Computed values

* tetragonal ordered Mg0.2Cd0.8S (No. 82): r2SCAN+rVV10 gap slope with pressure 44.3 meV/GPa, computed gap slope with log volume -2.77 eV, computed least direct gap slope with log volume -2.77 eV, hydrostatic bulk modulus 62.6 GPa
* monoclinic Ga4SnSe7 (No. 7): r2SCAN+rVV10 gap slope with pressure 79.4 meV/GPa, computed gap slope with log volume -2.56 eV, computed least direct gap slope with log volume -2.42 eV, hydrostatic bulk modulus 32.3 GPa